r2SCAN+rVV10 predicts that Ba3LaYS6 in R-3c has a ⟨V_Bader⟩(Ba) of 27.1 Å³, a ⟨V_Bader⟩(La) of 22.6 Å³, a ⟨V_Bader⟩(Y) of 13.8 Å³ and a ⟨V_Bader⟩(S) of 32.4 Å³.
r2SCAN gives Na2BiScS4 in P2/m a ⟨V_Bader⟩(Na) of 9.4 Å³, a ⟨V_Bader⟩(Bi) of 20.9 Å³, a ⟨V_Bader⟩(Sc) of 10.5 Å³ and a ⟨V_Bader⟩(S) of 31.6 Å³.
r2SCAN+rVV10 gives Rb2TlYCl6 in P2_1/c a ⟨V_Bader⟩(Rb) of 28.5 Å³, a ⟨V_Bader⟩(Tl) of 31.7 Å³, a ⟨V_Bader⟩(Y) of 13.8 Å³ and a ⟨V_Bader⟩(Cl) of 35.9 Å³.
r2SCAN+rVV10 predicts that Ga4SnTe7 in Pmn2_1 has a ⟨V_Bader⟩(Ga) of 17.8 Å³, a ⟨V_Bader⟩(Sn) of 36.0 Å³ and a ⟨V_Bader⟩(Te) of 41.4 Å³.